compound  case  functional  remark  result
Si0.5Ge0.5(100), with OH on each dimer's Si and H on its Ge, on alternate sides of the row  reaction Mo(CO)6 → Mo(CO)5* + CO, 1.22 nm² cell  optB88-vdW//r²SCAN+rVV10  r2SCAN+rVV10 missed its lab check on barriers; one random arrangement of the alloy  activation barrier from the adsorbed state 1.23 eV; transition-state energy relative to the separated reactants 0.53 eV
wz-CoO(0001) with 5.7 bridging OH nm⁻², as a model of the native oxide on cobalt  reaction C3H9Si* + H2O → C3H10OSi + H* at a full inhibitor layer of (dimethylamino)trimethylsilane (bound by SiMe3(NMe2) + H* → SiC3H9* + C2H7N; 2.8 per nm²), 1.40 nm² supercell  HSE06-D3(BJ)//r²SCAN+rVV10  r2SCAN+rVV10 missed its lab check on layers' densities and losses; a higher saddle may lie on the way; a lower path may exist; includes a rearrangement of the surface; the saddle covers only part of the step  activation barrier from the adsorbed state 1.40 eV
clean (111) surface of copper  reaction Al(iBu)3 → AlC8H18* + C4H8* + H* (in which further bonds part too; Al(iBu)3 = triisobutylaluminium), 1.48 nm² supercell  optB88-vdW//r²SCAN+rVV10  r2SCAN+rVV10 missed its lab check on barriers; a lower path may exist  activation barrier from the adsorbed state 0.95 eV; transition-state energy relative to the separated reactants -0.61 eV
MoO2(acac)2-exposed amorphous TiO2 (4.1 OH·nm⁻²) carrying O-MoO2(acac)* from reaction with O-H*, with Hacac released  reaction MoO2(acac)* + H2 → MoHO(OH)(acac)*, 1.46 nm² supercell  ωB97M-V//r²SCAN+rVV10  not checked against measurements; one patch of a glass that a learned potential made; the precursor's own reaction is doubtful  activation barrier from the adsorbed state 2.20 eV; transition-state energy relative to the separated reactants 2.06 eV; adsorbed-product state energy with respect to the isolated reactants (with annealing of the surface) 0.71 eV
bare TiN(100)  reaction ZrCp(NMe2)3 → Zr(C5H5)(NMe2)2* + NMe2* (ZrCp(NMe2)3 = (cyclopentadienyl)tris(dimethylamido)zirconium) at a full inhibitor layer of aniline (bound by aniline → C6H6N* + ½ H2; 4.5 per nm²), 1.78 nm² cell  r²SCAN+rVV10  not checked against measurements; from a constrained structure, not a true saddle; its electronic state is in doubt; the inhibitors move aside, over an unknown barrier  activation barrier from the adsorbed state 4.77 eV
bare (110) face of NiAl  reaction MoOCl4 → MoOCl3* + Cl*, 0.92 nm² supercell  rev-vdW-DF2//r²SCAN+rVV10  r2SCAN+rVV10 missed its lab check on barriers  activation barrier from the adsorbed state 0.01 eV; transition-state energy relative to the separated reactants -2.77 eV
amorphous Si3N4 with 4.3 NH2 and 4.3 NH per nm²  reaction C4H7O2* + H2O → nPrCOOH + OH* at a full inhibitor layer of butanoic acid (bound by nPrCOOH + NH2* → C4H7O2* + NH3; 4.3 per nm²), 1.16 nm² cell  optB88-vdW//r²SCAN+rVV10  r2SCAN+rVV10 missed its lab check on layers' densities and losses; a higher saddle may lie on the way; a lower path may exist; an unconfirmed saddle; its edge-sharing tetrahedra may be unusually reactive; one patch of a glass that a learned potential made; the slab has a lower form  activation barrier from the adsorbed state 0.90 eV; transition-state energy relative to the separated reactants 0.27 eV
clean (110) surface of molybdenum  reaction C3H9Si* + H2 → C3H10Si + H* at a full inhibitor layer of (diethylamino)trimethylsilane (bound by SiMe3(NEt2) → C4H10N* + SiC3H9*; 1.3 per nm²), 1.54 nm² supercell  r²SCAN+rVV10  this method missed its lab check on layers' densities and losses; a barrierless path may exist; a lower path may exist; the saddle may be that of another motion  activation barrier from the adsorbed state 0.74 eV; transition-state energy relative to the separated reactants 0.49 eV
bare Ru(0001)  reaction CH3O3S* + H2O → MeSO3H + OH* at a full inhibitor layer of methanesulfonic acid (bound by MeSO3H → CH3SO3* + ½ H2; 5.7 per nm²), 1.57 nm² cell  RPBE//r²SCAN+rVV10  r2SCAN+rVV10 missed its lab check on layers' densities and losses; the reference surface relaxed to a lower form; the top comes before the co-reactant splits  activation barrier from the adsorbed state 4.48 eV; transition-state energy relative to the separated reactants 4.17 eV
hydroxylated (-111) surface of monoclinic HfO2 with terminal and bridging OH coverages of 2.3 and 2.3 nm⁻², respectively  reaction Ru(dmbd)(CO)3 → RuC9H10O3* (in which the surface's O-H bond parts; Ru(dmbd)(CO)3 = tricarbonyl(2,3-dimethylbutadiene)ruthenium), 1.31 nm² supercell  r²SCAN+rVV10  this method missed its lab check on barriers  activation barrier from the adsorbed state 0.79 eV; transition-state energy relative to the separated reactants -0.35 eV
amorphous MoO3 with 4.1 OH per nm² (a model of molybdenum's native oxide), carrying the product of O-H* + Ru(acac)3 → O-Ru(acac)2* + Hacac  reaction Ru(acac)2* + H2 → RuH(acac)* + Hacac, 1.46 nm² supercell  rev-vdW-DF2//r²SCAN+rVV10  not checked against measurements; one patch of a glass that a learned potential made; the precursor's own reaction is doubtful  activation barrier from the adsorbed state 1.49 eV; transition-state energy relative to the separated reactants 1.41 eV; reaction energy before product desorption, relative to the separated reactants 0.11 eV; reaction energy between isolated reactants and isolated products 1.96 eV; E_des of the gaseous product 1.84 eV
disordered RuO2 layer on Ru(0001), with 3.8 OH per nm² (a model of ruthenium's native oxide)  reaction O-H* + HfCp2Cl2 → O-Hf(C5H5)2Cl* + HCl (HfCp2Cl2 = dichlorobis(cyclopentadienyl)hafnium), 1.57 nm² supercell  rev-vdW-DF2//r²SCAN+rVV10  r2SCAN+rVV10 missed its lab check on barriers; a lower path may exist; includes a rearrangement of the surface; its electronic state is in doubt; one patch of a glass that a learned potential made  activation barrier from the adsorbed state 0.72 eV
hydroxylated monoclinic ZrO2(-111), with 4.5 bridging OH per nm², carrying the product of O-H* + MoO2(acac)2 → O-MoO2(acac)* + Hacac  reaction MoO2(acac)* + H2 → MoHO(OH)(acac)*, 1.33 nm² supercell  ωB97M-V//r²SCAN+rVV10  not checked against measurements  activation barrier from the adsorbed state 1.63 eV; transition-state energy relative to the separated reactants 1.44 eV; reaction energy before product desorption, relative to the separated reactants 0.24 eV
clean (110) surface of tungsten  reaction PC8H19O3* → C8H18 + PHO3* at a full inhibitor layer of octylphosphonic acid (bound by OctPO3H2 → PC8H18O3* + ½ H2; 5.4 per nm²), 1.48 nm² supercell  rev-vdW-DF2//r²SCAN+rVV10  r2SCAN+rVV10 missed its lab check on layers' densities and losses  ΔE‡ 1.82 eV
amorphous Al2O3 with 7.2 OH/nm²  reaction SiMe2Cl2 → SiMe2Cl* + Cl* (with one of the surface's OH pulled off it and onto the Si in the product's settled form, so that the unit has no bond to the surface; SiMe2Cl2 = dichlorodimethylsilane), 1.11 nm² supercell  optB88-vdW//r²SCAN+rVV10  r2SCAN+rVV10 missed its lab check on barriers; a lower path may exist; one patch of a glass that a learned potential made; the slab has a lower form  activation barrier from the adsorbed state 1.22 eV; transition-state energy relative to the separated reactants 0.23 eV
α-cristobalite SiO2(101) with 4.9 Cl per nm²  reaction RuO4 → RuO4 (which only trades O with the surface, and is left with no bond to it), 1.63 nm² cell  r²SCAN+rVV10  this method missed its lab check on barriers  activation barrier from the adsorbed state 2.73 eV; transition-state energy relative to the separated reactants 2.33 eV
H–Si(110) (every top-layer Si singly H-terminated)  reaction Si-H* + GeCl4 → Si-GeCl3* + HCl, 1.25 nm² supercell  rev-vdW-DF2//r²SCAN+rVV10  r2SCAN+rVV10 missed its lab check on barriers  activation barrier from the adsorbed state 2.15 eV; transition-state energy relative to the separated reactants 1.84 eV
amorphous WO3 with 4.1 × 10¹⁴ OH/cm² (model of W native oxide)  reaction C5H13O2Si* + H2 → C5H14O2Si + H* at a full inhibitor layer of trimethoxy(propyl)silane (bound by Si(nPr)(OMe)3 + H* → SiC5H13O2* + CH4O; 2.0 per nm²), 1.46 nm² supercell  ωB97M-V//r²SCAN+rVV10  r2SCAN+rVV10 missed its lab check on layers' densities and losses; one patch of a glass that a learned potential made; the saddle covers only part of the step  activation barrier from the adsorbed state 2.67 eV; transition-state energy relative to the separated reactants 2.59 eV
clean c-TaN(100), distorted  reaction HfCp(NMe2)3 → C11H22HfN3* + H* (by C-H scission, on the surface's metal atoms; HfCp(NMe2)3 = (cyclopentadienyl)tris(dimethylamido)hafnium), 1.54 nm² supercell  rev-vdW-DF2//r²SCAN+rVV10  r2SCAN+rVV10 missed its lab check on barriers; a structure isn't fully relaxed; includes a rearrangement of the surface; its electronic state is in doubt; the ideal slab's distortion is peculiar to this cell  activation barrier from the adsorbed state 1.05 eV
clean (111) surface of rhodium  reaction Ru(tmm)(CO)3 → C7H5O3Ru* + H* (by C-H scission; Ru(tmm)(CO)3 = tricarbonyl(trimethylenemethane)ruthenium) at a full inhibitor layer of (dimethylamino)trimethylsilane (bound by SiMe3(NMe2) → SiC5H14N* + ½ H2; 2.0 per nm²), less one molecule per cell,, 0.99 nm² supercell  optB88-vdW//r²SCAN+rVV10  not checked against measurements; crowded by its periodic images; its electronic state is in doubt; r2SCAN+rVV10's magnetism here may be an artefact  activation barrier from the adsorbed state 0.49 eV
amorphous Ta2O5 with 4.7 OH per nm²  reaction Ru(cymene)(chd) → Ru(cymene)* + chd (Ru(cymene)(chd) = (1,3-cyclohexadiene)(p-cymene)ruthenium), 1.27 nm² cell  optB88-vdW//r²SCAN+rVV10  r2SCAN+rVV10 missed its lab check on barriers; a lower path may exist; one patch of a glass that a learned potential made; the slab has a lower form  activation barrier from the adsorbed state 2.25 eV; transition-state energy relative to the separated reactants 0.62 eV